Calculated properties

| formula | symmetry | system | method | remark | result | lab value |
|---|---|---|---|---|---|---|
| TaAgO₃ (101̄1) surface | R3̄c | - | r²SCAN | - | γ_surf 1.0 J/m2 | - |
| fcc Rh | - | - | r²SCAN+rVV10 | - | incompressibility 295 GPa | bulk modulus = 282 GPa (298 K) |
| La₅Sb₄Te | Immm | - | r²SCAN+rVV10 | - | elastic shear modulus 33 GPa; elastic modulus (E) 84 GPa | - |
| Nb48FeSi15 | P1 | - | r²SCAN | the magnetic order is undecided | site magnetic moment (max.) 1.94 μ_B; spontaneous magnetization 0.00 T; spin polarization ratio at the Fermi energy (absolute value) 0.00 %; energy advantage of parallel spin alignment over the best alternative arrangement -2 meV per magnetic atom | - |
| AgCaAsO₄ | Cmcm | - | r²SCAN | - | magnetic moment 0.0 Bohr magnetons per atom | - |
| cubic Laves phase Al₂Y (331) surface | - | - | r²SCAN | - | work function Φ 3.4 eV | - |
| V₉Ta₄ (101̄1) surface | R3̄m | - | r²SCAN | - | work function Φ 4.0 eV | - |
| InCa₂PN₄ | Pmn2₁ | - | r²SCAN | - | atomic volume 14 Å³/atom | - |
| TlLiTe | P4/nmm | - | HSE | - | computed smallest direct band-gap energy Eg,dir 1.97 eV; computed band-gap energy (incl. SOC) 1.19 eV | - |
| Bi4SeS5 | C2/m | interstitial Ga | the study of a defect (r²SCAN+rVV10, against HSE06's band edges) | - | defect formation energy at mid-gap under the most favorable growth conditions -1.75 eV; interstitial formation energy at mid-gap (elemental reference) -2.75 eV | - |
| rhombohedral Al₄C₃ | - | carriers: electrons | PBEsol, with the gap widened to HSE06's | - | optical dielectric constant ε∞ with the gap opened to match HSE06 7.1; static dielectric constant ε0 with a scissor correction to the HSE06 gap 15.8 | - |
| Zn₂EuSb₂ (0001) surface | P3̄m1 | - | r²SCAN+rVV10 | - | work function Φ 4.3 eV | - |